Calculated properties

Formula	Space group	System	Theory	Remark	Result	lab value
BF3 adsorbed on the hydroxylated (10-10) surface of wurtzite ZnO carrying 3.0 terminal OH, 3.0 bridging OH and 3.0 H2O per nm²	-	intact molecule, surface coverage 0.75 nm^-2	r2SCAN+rVV10	-	total Bader charge summed over the adsorbate atoms, net of nuclear charge -0.06 e; adsorption-induced change in vacuum level, ΔE_vac 0.82 eV	-
amorphous Al2O3 film surface with an areal OH density of 7.2/nm²	-	reaction [C6H4N3]* + MoCl5 → Cl* + [C6H4N3]MoCl4 at a full inhibitor layer of benzotriazole (bound by benzotriazole + OH* → C6H4N3* + H2O; 3.6 per nm²), less one molecule per cell,, cell footprint 1.11 nm², gas pressure set to 10 Pa	transition-state theory on HSE06-D3(BJ)//r2SCAN+rVV10	not checked against measurements; from a constrained structure, not a true saddle; one patch of a glass that a learned potential made; the slab has a lower form; the true top may be higher; with estimated vibrations	log₁₀ of the net reaction rate per surface site (s⁻¹) at 250 °C, side reactions ignored -2.1; log₁₀ of the net reaction rate per surface site (s⁻¹) at 400 °C, side reactions ignored -1.9; log₁₀ of the net reaction rate per surface site (s⁻¹) at 550 °C, side reactions ignored -1.9	-
surface reaction SiF2I2* → SiFI2* + F* on the Si-terminated PtSi(011) surface (axes b < a < c)	-	-	rev-vdW-DF2	this method missed its lab check; a lower path, on which other bonds change too, may exist; further bonds break past the saddle	reaction barrier measured from the adsorbed reactant 0.64 eV; transition-state energy referenced to the vapour-phase reactant 0.16 eV	-
otherwise clean Ge(001)-2×1	-	reaction Cl* + H* → HCl(g) (recombinative desorption) at the two atoms of one dimer (Ge-Cl and Ge-H), 2.56 nm² cell	HSE06-D3(BJ)//r2SCAN+rVV10	not checked against measurements	reaction energy including product desorption 1.90 eV; reaction energy with products still adsorbed 1.58 eV; desorption energy of the volatile product 0.32 eV	-
Pca2_1 HfO2 (001) slab in vacuum (6 cation layers)	-	c-axis polarization, 1×2 cell (52 Å²) containing 1 O vacancy and 1 Mg in place of Hf, the dopants in the outermost cation plane on the P+ side, with 2 OH⁻ adsorbed on P+ and 2 H⁺ on P−	one-shot HSE06 on r2SCAN+rVV10 orbitals and geometries	the same calculation in r2SCAN+rVV10 missed its lab check; the doped film is only metastable with the dopants in the middle	segregation energy from the film's middle (negative if favorable) -0.513 eV per Mg	-
gaseous CF⁻	-	triplet, anion of: carbon monofluoride	r2SCAN-D4//ωB97X-D3(BJ)	the singlet is spin-contaminated, so the true gap is probably about twice this	relative electronic energy of the singlet (triplet = 0) 0.31 eV	-
bare copper(111)	-	reaction [C4H9S]* + Ta(NMe2)5 → NMe2* + [C4H9S]Ta(NMe2)4 (Ta(NMe2)5 = pentakis(dimethylamido)tantalum) at a full inhibitor layer of butanethiol (bound by BuSH → C4H9S* + ½ H2; 6.1 per nm²), less one molecule per cell,, cell footprint 1.48 nm², gas pressure set to 10 Pa	transition-state theory on r2SCAN+rVV10	not checked against measurements; a surface atom is drawn up, over an unknown barrier; an inhibitor lifts off the surface, over an unknown barrier; from a constrained structure, not a true saddle; includes a rearrangement of the surface; the final products' energy is unknown; the top may be a constrained point on the way into the layer; with estimated vibrations	log₁₀ of the net reaction rate per surface site (s⁻¹) at 150 °C, side reactions ignored -31.7; log₁₀ of the net reaction rate per surface site (s⁻¹) at 250 °C, side reactions ignored -26.0; log₁₀ of the net reaction rate per surface site (s⁻¹) at 350 °C, side reactions ignored -22.0	-
hydroxylated monoclinic HfO2(001), with 7.6 bridging OH per nm²	-	surface Hf atom (bonded to 6 O, and to Cl of the adsorbate; 1.1 Å below the adsorbate-free surface's top heavy atom) beside reacted SiMe3Cl (split into C3H9Si (on O) and Cl (on Hf)), coverage 0.95 per nm²	r2SCAN+rVV10	other products may be lower	minimum bond distance r_min(Hf–O) 2.00 angstrom; longest Hf–O bond 2.29 angstrom; hafnium–chlorine bond distance to the adsorbate 2.55 angstrom	-
bare tungsten(110)	-	reaction HfCl4 → HfCl4* (between the inhibitors) at a full inhibitor layer of diethyl disulfide (bound by Et2S2 → 2 C2H5S*; 2.7 per nm²), less one molecule per cell,, 1.48 nm² supercell	optB88-vdW//r2SCAN+rVV10	not checked against measurements; the inhibitors move aside, over an unknown barrier; the top may be a constrained point on the way into the layer	saddle-point energy relative to the isolated reactants -0.71 eV	-
HfO2 + 6.25 at.% Sn (cation basis), orthorhombic Pbca, antipolar	-	zero stress, one Hf30Sn2O64 special quasirandom structure (SQS)	r2SCAN+rVV10	-	effective number of nearest neighbors of Sn 6.9; average first-shell bond length of Sn 2.128 angstrom; effective number of nearest neighbors of Hf 6.9; average first-shell bond length of Hf 2.134 angstrom; effective number of nearest neighbors of O 3.5; average first-shell bond length of O 2.132 angstrom	-
clean (0001) surface of cobalt	-	surface Co atom (bonded to 9 Co, and to C and Pt of the adsorbate; 0.2 Å above the adsorbate-free surface's top heavy atom; one of 2 alike) beside reacted Pt(MeCp)Me3 (split into C7H10Pt (on Co) and 2 × CH3 (on Co)), at a coverage of 1.19/nm²	r2SCAN ΔSCF on r2SCAN+rVV10 geometries	its lab check passed, but had no case like this; its calibration, in a metal, may not carry over; other products may be lower; about the mean of a spin-split line	Co 2p3/2 XPS peak position on a Fermi-referenced binding-energy scale calibrated with one measured line 778.28 eV	-
*NH3 → *NH2 + *H on NH*-precovered Rh(111), 7.9 NH* nm⁻²	-	surface cell area 1.01 nm²	rev-vdW-DF2	this method missed its lab check on clean surfaces' barriers; the layer rearranges into a higher form than its reference, and a lower one may exist; it binds differently on the clean surface	transition-state energy relative to that on the clean surface, both referenced to the gas phase 0.68 eV	-
oxygen vacancy (V_O) close to the interface between amorphous HfO2 and amorphous InGa3Zn2O8	-	z = 0.1 Å into a-HfO2 (z = 0 at interface 2), bonding neighbors: 2 Hf, 1 In, 1 Zn	hybrid DFT (HSE06)	one site in one model	spin-only total magnetic moment of the supercell, charge state 0 0.00 Bohr magnetons; shortest Zn-In distance across the vacancy in charge state 0 2.63 angstrom	-
reaction Ru(EtCp)(dmpd)* + O* → Ru(EtCp)* + CH3C(CH2)CHC(CH3)CH2O* on Ru(0001)	-	dmpd: 2,4-dimethylpentadienyl	harmonic transition-state theory on rev-vdW-DF2	this method missed its lab check on barriers; the path may rise further; a lower path, on which other bonds change too, may exist; only an estimate, as no saddle converged	log10(k_rev/s⁻¹) at 300 °C, per site at unit coverages -12.3	-
diamond cubic elemental silicon	-	Cl_i–Se_Si center, charge +1, atom: Se with 6 Si at 2.40 to 2.98 Å and 1 Cl at 2.69 Å, part of the defect	r2SCAN ΔSCF	such values missed their lab check, which had only other elements; one k-point can split like atoms by about 0.3 eV; less sure, as charge may have moved towards the hole	Se 3d XPS chemical shift vs. Se on the Si site (q = 0) 0.03 eV; final-state contribution to the Se 3d core-level shift relative to Se on the Si site in charge state 0 0.09 eV	-
amorphous TiO2 with 4.1 OH per nm²	-	tetrakis(dimethylamido)hafnium adsorbed on a full inhibitor layer of acetic acid (bound by AcOH + OH* → C2H3O2* + H2O; 4.1 per nm²), 1.46 nm² cell	transition-state theory on r2SCAN+rVV10	not checked against measurements; one patch of a glass that a learned potential made; with estimated vibrations	log10[k_des,mol (s⁻¹)] at 150 °C 11.8	-
rock salt lanthanum monobismuthide	-	-	DFT (r2SCAN)	without dispersion, so weakly bound layers or chains may lie too far apart	a-axis lattice constant 6.662 angstrom	a = 6.578 Å (NaCl type)
TiSi2 (titanium disilicide)	Fddd	isolated [100] nanowire with a diameter of 0.47 nm, made, axes chosen so that a < b < c, 6-atom Ti2Si4 repeat unit	DFT (r2SCAN)	not checked against measurements; partly reconstructed from the ideal cut; magnetic here, unlike the bulk, perhaps spuriously	E − E_bulk per atom at 0 K 1.292 eV per atom; surface excess energy based on nominal area at 0 K 1.75 J m-2	-
gas-phase reaction Zn(N(CH3)2)(C2H5) → ZnH(N(CH3)2) + C2H4	-	-	ωB97M-V//PBE0-D3(BJ)	not checked against measurements	Δ_rH(298 K) 99.1 kJ mol⁻¹	-
alpha-quartz silicon dioxide	-	N_i center, charge 0, spin 1/2, about C1 symmetry, nucleus: Si with 3 O at 1.60 Å and 1 N at 1.74 Å, 2.56 Å from the atom with the most spin	hybrid DFT (HSE06)	-	spin-up minus spin-down electron count in the atom's Voronoi cell 0.009 electrons; integrated s spin density inside the atomic PAW sphere -0.002 electrons; integrated p spin density inside the atomic PAW sphere -0.001 electrons; N_d↑ − N_d↓ in the atom's PAW sphere 0.005 electrons	-
B2 TiRh	Pm-3m	-	TASK	not checked against measurements; the lattice has imaginary phonons at 295 K in one or more functionals	A_FS (sum of spin-up and spin-down) 57.0 Å⁻²; average carrier speed at the Fermi level 4.51 ×10⁵ m/s; DOS at E_F 1.26 states/(eV atom)	-
two-atom system of uncharged B and Y in free space	-	energies in the center-of-mass system, collision at zero impact parameter, lowest state found	scalar-relativistic LDA	not checked against measurements	r_min(E = 1 eV) 1.520 angstrom; r_min(E = 3 eV) 1.423 angstrom; r_min(E = 10 eV) 1.236 angstrom; r_min(E = 30 eV) 1.032 angstrom; r_min(E = 100 eV) 0.797 angstrom; r_min(E = 300 eV) 0.573 angstrom	-
polar orthorhombic (Pca21) ZrO2 with Y on 6.25% of the cation sites and compensating vacancies on 1.56% of the O sites	-	(001) film at +2% biaxial strain, one quasi-random Zr30Y2O63 cell, single domain, axis 1 the long one and 3 along the polarization as counted from fluorite	DFT (r2SCAN)	not checked against measurements	effective d33 of a film clamped by its substrate, along the film normal -5.86 pm/V	-
a-InGaZnO (In:Ga:Zn = 1:3:2)	-	Ga atom (neighbours O at 1.84, 1.92, 1.96 and 1.99 Å; H at 1.80 Å; nearest metal Zn at 2.87 Å; 1.8 Å from the defect) at an O vacancy holding one H (charge +1; as H on metal; the missing O was bonded to 2 In and 1 Ga; nearest metals Ga at 1.8 Å, In at 2.1 Å, In at 2.2 Å, Ga at 3.1 Å and Ga at 3.2 Å)	DFT (r2SCAN)	not checked against measurements; a learned potential made the glass; without the cell's charged background, about 0.2 eV higher per unit of positive charge; with the core hole its sign may differ	Ga 1s BE shift (initial state only) vs. mean Ga BE of the defect-free film 0.94 eV; Ga 1s BE shift (initial state only, same atom, defective minus pristine) 0.72 eV	-
a shorted capacitor of tetragonal (P4mm) KNbO3 (001) between IrO2-ended SrIrO3(001) electrodes	-	17 cation planes thick, ending in KO, cubic perovskite SrIrO3 strained to fit the film, abrupt single-domain model	LDA on r2SCAN+rVV10 geometries	the same calculation in HSE06 missed its lab check; sensitive to spin; a band edge may be pinned at the Fermi level	electron barrier height for polarization directed away from the interface 0.94 eV; conduction-band offset from the electrode Fermi level (P toward the interface) 0.11 eV; hole injection barrier at the electrode from which the polarization points away 0.57 eV; Φ_p (P pointing toward the interface) 1.40 eV	-
F⁻ formation from gaseous InF2(OH) by electron-induced ion-pair dissociation, leaving InF(OH)⁺	-	-	PBE0-D3(BJ)//ωB97X-D3(BJ)	not checked against measurements	thermochemical onset at 0 K 9.41 eV	-
C (carbon)	Fd-3m	H_i–As_C center, charge 0, atom: C with 4 C at 1.52 to 1.56 Å, 2.7 Å from the defect	r2SCAN ΔSCF	such values missed their lab check	change in carbon 1s binding energy from its perfect-crystal value 0.17 eV; initial-state contribution to the C 1s core-level shift relative to the perfect crystal 0.19 eV; final-state contribution to the C 1s core-level shift relative to the perfect crystal -0.02 eV	-
bare molybdenum(110)	-	reaction C4H7O* → C3H7* + CO* at a full inhibitor layer of butanoic acid (bound by nPrCOOH → C4H7O* + O* + ½ H2; 3.9 per nm²), 1.54 nm² supercell	transition-state theory on r2SCAN+rVV10	this method missed its lab check on layers' densities and losses	Arrhenius activation energy of the forward reaction at 250 °C 1.39 eV; forward Arrhenius parameter lg(A/s⁻¹) at 250 °C 13.2; log10 of the forward reaction rate constant in s⁻¹, T = 250 °C -0.2; log10(r_fwd / s⁻¹) per site at 250 °C, reverse reaction neglected -0.2	-
dissociative attachment process e + GeF2Br → F⁻ + GeFBr in the gas phase	-	-	ωB97M-V//ωB97X-D3(BJ)	not checked against measurements	thermochemical onset at 0 K -0.28 eV	-
intact O2 molecule in the interstitial space of amorphous In–Ga–Zn oxide (In/Ga/Zn = 5/1/6)	-	at a site beside a void where it rests at charge 0 as a triplet O2 molecule, with O bonded to Zn at 2.41 Å, and O bonded to Zn at 2.44 Å, Zn at 2.47 Å	HISS	a learned potential made the glass; not checked against measurements, and a related check on crystals missed; one site in one model	correlation energy U including structural relaxation 0.78 eV	-
Ni2Si	Pnma	Cl on Si's site	DFT-PBEsol	not checked against measurements	formation energy relative to the most stable Cl site in the extreme Ni-rich limit, where a native defect has zero formation energy 0.00 eV; formation energy relative to the most stable Cl site in the extreme Si-rich limit, where a native defect has zero formation energy 0.72 eV; formation energy relative to the most stable Cl site, at the midpoint of the chemical potential range 0.00 eV	-
gas-phase dissociative ionization e⁻ + InMe2(StBu) → InMe(StBu)⁺ + CH3 + 2 e⁻	-	-	ωB97M-V//ωB97X-D3(BJ)	not checked against measurements	thermochemical onset at 0 K 8.77 eV	-